Calculated properties

Calculations on the reaction SiH2Cl2 → SiH2Cl* + Cl* on bare Si0.5Ge0.5(100), with buckled dimers (p(2×2)) (1.22 nm² cell) with optB88-vdW//r2SCAN+rVV10 (remark: not checked against measurements; one random arrangement of the alloy) yield a ΔE, separated reactants → adsorbed products of -1.73 eV.
With one-shot HSE06 on r2SCAN+rVV10 orbitals and geometries, we obtain for an unsupported 3-cation-layer ZrO$_{2}$ (001) slab cleaved from the tetragonal P42/nmc phase (hkl relative to a 3.6 Å × 3.6 Å × 5.2 Å cell, unpassivated) (remark: this method missed its lab check; the k-mesh can miss a band edge) an ionisation energy from the bulk band edge (mean of both faces) of 8.62 eV.
Calculations on the gas-phase electron-impact dissociative ionization e + FNO → NF⁺ + O + 2e with r2SCAN-D4//ωB97X-D3(BJ) (remark: not checked against measurements) yield a minimum energy thermochemically required for the reaction at 0 K of 18.20 eV.
Calculations on a Zn atom (bonded to 4 O at 1.95 to 2.02 Å) in amorphous In-Ga-Zn oxide (In:Ga:Zn = 1:3:2) (defect-free, quenched sample 1) with r2SCAN with semicore states (remark: such values missed their lab check; a learned potential made the glass) yield a ⁶⁷Zn quadrupolar coupling constant C_Q of 24.9 MHz.